Computed values

We ran PBEsol on Rh<sub>4</sub>NiPtAl<sub>6</sub> in P4/mmm and found that its density of states within about 0.4 eV of the Fermi level is 0.362 states/eV per atom. We ran optB86b-vdW on Hf<sub>4</sub>CB in I4<sub>1</sub>md and found that its density of states within about 0.4 eV of the Fermi level is 0.744 states/eV per atom. We ran BEEF-vdW on Pd<sub>5</sub>NiSi<sub>6</sub> in C2/m and found that its density of states within about 0.4 eV of the Fermi level is 0.370 states/eV per atom. We ran MGGAC on MnNiZn6 in I4/mmm and found that its density of states within about 0.4 eV of the Fermi level is 0.330 states/eV per atom and its largest spin moment on one atom is 3.500 μB. We ran r2SCAN-L on Al<sub>2</sub>TiN<sub>3</sub> in Cmmm (in the Sc<sub>2</sub>TiN<sub>3</sub> lattice) and found that its density of states within about 0.4 eV of the Fermi level is 0.283 states/eV per atom. We ran r2SCAN+SOC on MgZnLa<sub>2</sub>In<sub>2</sub> in C2/m and found that its density of states within about 0.4 eV of the Fermi level is 0.827 states/eV per atom. When C<sub>18</sub>H<sub>12</sub>CuS<sub>12</sub> in P-1 (+1.5% (010) biaxial strain, out-of-plane dimension fixed) is calculated with PBEsol+D3(BJ), the density of states within about 0.4 eV of the Fermi level is 0.145 states/eV per atom. We ran MS-B86bl on RhIn<sub>3</sub> in P4<sub>2</sub>/mnm and found that its density of states within about 0.4 eV of the Fermi level is 0.311 states/eV per atom. We ran r2SCAN+rVV10 on MnGeSe<sub>4</sub> in P2/m (AFM, alternating (010) planes) and found that its density of states within about 0.4 eV of the Fermi level is 0.293 states/eV per atom and its largest spin moment on one atom is 3.114 μB. We ran r2SCAN+rVV10 on NiSb<sub>4</sub>Te<sub>7</sub> in P-3m1 (P = 2 GPa) (remark: doubtful: the average over energy may be far from the value at the Fermi level itself, and can even change the other way) and found that its density of states within about 0.4 eV of the Fermi level is 0.442 states/eV per atom. We ran PBEsol on MnFe<sub>2</sub>Sn in P4/mmm and found that its density of states within about 0.4 eV of the Fermi level is 1.029 states/eV per atom, its spin polarisation near the Fermi level is -0.39 %, its largest spin moment on one atom is 2.810 μB, its magnetocrystalline anisotropy (positive for an easy axis) is -0.059 meV/atom, its magnetocrystalline anisotropy per volume (positive for an easy axis) is -0.740 MJ/m³ and its orbital moment of the most magnetic element is 0.023 μB. We ran LDA (VWN) on YRu<sub>3</sub>AlSn in P6/mmm and found that its density of states within about 0.4 eV of the Fermi level is 1.116 states/eV per atom. We ran TASK on Ru<sub>3</sub>Pd<sub>3</sub>Al<sub>5</sub>Sn in Cmm2 and found that its density of states within about 0.4 eV of the Fermi level is 0.209 states/eV per atom. When La<sub>6</sub>YSe<sub>8</sub> in Fm-3m is calculated with MS-PBEl, the density of states within about 0.4 eV of the Fermi level is 0.485 states/eV per atom. When TiMo<sub>2</sub>TaSe<sub>8</sub> in P-6m2 (in the TiMo<sub>2</sub>TaS<sub>8</sub> lattice) is calculated with rev-vdW-DF2, the density of states within about 0.4 eV of the Fermi level is 0.370 states/eV per atom. When AgSn<sub>2</sub>Sb in P2/m (67% unlike-species pairs, P2/m ordering) is calculated with PBEsol (remark: doubtful), the density of states within about 0.4 eV of the Fermi level is 0.527 states/eV per atom and the energy relative to the R-3m order is 69.10 meV/atom.